optB86b-vdW run on SnP4F2 (space group Pm) finished: volume = 19.0 Å³/atom